DFT results

Q: What does HISS give for N on O's site in monoclinic ZrO2 (P21/c) (on the O site with 3 Zr neighbours at a mean 2.09 Å, net spin 1 μB at charge +2 and 0 μB at charge +1, in a metastable form at charge +1) (remark: it has rearranged away from the named sites; one charge is never the lowest (negative U); such barriers missed their lab check, and real ones can be far lower)?
A: The classical capture barrier from the configuration-coordinate curves (electron capture at charge +2) is 1.85 eV and the Marcus capture barrier (electron capture at charge +2) is 0.45 eV.

Q: What does DD-r2SCAN give for the Si_{Hf}-Nb_{Hf} complex in monoclinic HfO₂ (total magnetic moment 1 μB for q = +2 and 0 μB for q = +1) (remark: the same atoms are lower as another defect; such barriers missed their lab check, and real ones can be far lower)?
A: The classical capture barrier from the configuration-coordinate curves (electron capture at charge +2) is 2.47 eV.

Task: estimate the HSE06 result for the N_{O} defect in anatase TiO₂ (I4₁/amd) (net magnetization 1 μB (q = +6), 0 μB (q = +5), metastable geometry for q = +5) (remark: it has rearranged away from the named sites; one charge is never the lowest (negative U); an unsure charge correction; from an extrapolated curve; such barriers missed their lab check, and real ones can be far lower).
Answer: classical capture barrier from the configuration-coordinate curves (electron capture at charge +6) 0.00 eV

Task: estimate the DD-r2SCAN result for the V_{O}-F_{O} complex in alpha-quartz SiO₂ (P3₂21) (net magnetization 0 μB (q = +3), 1 μB (q = +2), metastable geometry for q = +3) (remark: one charge is never the lowest (negative U); the pair isn't bound at some charges; an unsure charge correction; the carrier changes its orbital on the way; one vibration describes it poorly; such barriers missed their lab check, and real ones can be far lower).
Answer: classical capture barrier from the configuration-coordinate curves (hole capture at charge +2) 0.00 eV and Marcus capture barrier (hole capture at charge +2) 0.02 eV

Task: estimate the HISS result for the As_{O} defect in B4 ZnO (total magnetic moment 1 μB for q = 0 and 0 μB for q = -1) (remark: from an extrapolated curve; such barriers missed their lab check, and real ones can be far lower).
Answer: classical capture barrier from the configuration-coordinate curves (hole capture at charge -1) 1.41 eV

Q: What does HSE06 give for the Cd_{Si} defect in diamond cubic Si (Fd3̄m) (total magnetic moment 3 μB for q = +1 and 2 μB for q = 0) (remark: the spin is unsure; from an extrapolated curve; such barriers missed their lab check, and real ones can be far lower)?
A: The classical capture barrier from the configuration-coordinate curves (electron capture at charge +1) is 1.43 eV and the classical capture barrier from the configuration-coordinate curves (hole capture at charge 0) is 0.01 eV.

Q: What does HISS give for the V_{Ga}-Ca_{Ga} complex in wurtzite GaN (P6₃mc) (total magnetic moment 1 μB for q = +1 and 0 μB for q = 0) (remark: the same atoms are lower as another defect; from an extrapolated curve; such barriers missed their lab check, and real ones can be far lower)?
A: The classical capture barrier from the configuration-coordinate curves (hole capture at charge 0) is 0.15 eV.

Q: What does r2SCAN give for the Y_{Zr} defect in HfZrO₄ (Pc) (total magnetic moment 1 μB for q = 0 and 0 μB for q = -1) (remark: the same atoms are lower as another defect; from an extrapolated curve; such barriers missed their lab check, and real ones can be far lower)?
A: The classical capture barrier from the configuration-coordinate curves (electron capture at charge 0) is 2.11 eV.

Task: estimate the DD-r2SCAN result for the Ag_{Ti} defect in tetragonal SrTiO₃ (total magnetic moment 1 μB for q = -2 and 0 μB for q = -3) (remark: depends on the cell's size; may include a distortion of the host itself; from an extrapolated curve; such barriers missed their lab check, and real ones can be far lower).
Answer: classical capture barrier from the configuration-coordinate curves (hole capture at charge -3) 0.54 eV

Q: What does HISS give for B on C's site next to interstitial H in C (Fd-3m) (net spin 0 μB at charge 0 and 1 μB at charge -1) (remark: the pair isn't bound at some charges; one vibration describes it poorly; such barriers missed their lab check, and real ones can be far lower)?
A: The classical capture barrier from the configuration-coordinate curves (electron capture at charge 0) is 2.00 eV.

Q: What does HSE06 give for Pt on Al's site in alpha-Al2O3 (R-3c) (net spin 1 μB at charge -4 and 0 μB at charge -5) (remark: it has rearranged away from the named sites; one charge is never the lowest (negative U); the same atoms are lower as another defect; an unsure charge correction; one vibration describes it poorly; such barriers missed their lab check, and real ones can be far lower)?
A: The classical capture barrier from the configuration-coordinate curves (electron capture at charge -4) is 0.31 eV and the Marcus capture barrier (electron capture at charge -4) is 0.05 eV.

Q: What does HISS give for the V_{In}-Al_{Zn} complex in monoclinic InGaZnO₄ (P2/m) (cations ordered, In site, first shell of 6 O with mean distance 2.19 Å, m_tot = 1 μB at q = +1 and 2 μB at q = 0, metastable (not lowest-energy) state at q = +1) (remark: the same atoms are lower as another defect; may be a broken-symmetry spin state; one charge is never the lowest (negative U); the spin is unsure; such barriers missed their lab check, and real ones can be far lower)?
A: The classical capture barrier from the configuration-coordinate curves (hole capture at charge 0) is 0.02 eV and the Marcus capture barrier (hole capture at charge 0) is 0.02 eV.

Task: estimate the r2SCAN result for Sb on N's site in wurtzite AlN (P63mc) (net spin 0 μB at charge 0 and 1 μB at charge -1) (remark: one charge would lose its carrier to a band; such barriers missed their lab check, and real ones can be far lower).
Answer: classical capture barrier from the configuration-coordinate curves (electron capture at charge 0) 0.32 eV

Task: estimate the DD-r2SCAN result for the P_{C}-Mg_{Si} complex in 4H-SiC (on the quasi-cubic site of C and the quasi-cubic site of Si, net spin 3 μB at charge +2 and 2 μB at charge +1) (remark: the spin is unsure; such barriers missed their lab check, and real ones can be far lower).
Answer: classical capture barrier from the configuration-coordinate curves (hole capture at charge +1) 0.02 eV and Marcus capture barrier (hole capture at charge +1) 0.02 eV

Task: estimate the HSE06 result for the Cd_{Sn} defect in cassiterite (SnO₂) (net magnetization 3 μB (q = +1), 2 μB (q = 0), metastable geometry for q = 0) (remark: from an extrapolated curve; such barriers missed their lab check, and real ones can be far lower).
Answer: classical capture barrier from the configuration-coordinate curves (electron capture at charge +1) 0.98 eV

Task: estimate the HISS result for the V_{O}-N_{O} complex in bixbyite In₂O₃ (net magnetization 1 μB (q = +2), 0 μB (q = +1), metastable geometry for q = +2) (remark: one charge is never the lowest (negative U); the host also self-traps holes; such barriers missed their lab check, and real ones can be far lower).
Answer: classical capture barrier from the configuration-coordinate curves (hole capture at charge +1) 0.06 eV and Marcus capture barrier (hole capture at charge +1) 0.01 eV

Q: What does HSE06 give for Cu on Y's site in cubic Y2O3 (Ia-3) (on the Y site with 6 O neighbours at a mean 2.28 Å, net spin 2 μB at charge +2 and 1 μB at charge +1) (remark: the same atoms are lower as another defect; the host also self-traps holes; such barriers missed their lab check, and real ones can be far lower)?
A: The classical capture barrier from the configuration-coordinate curves (hole capture at charge +1) is 0.12 eV.

Q: What does r2SCAN give for the Ta_{Cd} defect in zinc-blende CdTe (total magnetic moment 0 μB for q = +3 and 1 μB for q = +2) (remark: from an extrapolated curve; such barriers missed their lab check, and real ones can be far lower)?
A: The classical capture barrier from the configuration-coordinate curves (electron capture at charge +3) is 0.66 eV.

Q: What does DD-r2SCAN give for the V_{As}-Ga_{As} complex in ZB GaAs (net magnetization 1 μB (q = -2), 0 μB (q = -3), metastable geometry for q = -2) (remark: one charge is never the lowest (negative U); the same atoms are lower as another defect; such barriers missed their lab check, and real ones can be far lower)?
A: The classical capture barrier from the configuration-coordinate curves (electron capture at charge -2) is 0.03 eV and the Marcus capture barrier (electron capture at charge -2) is 0.06 eV.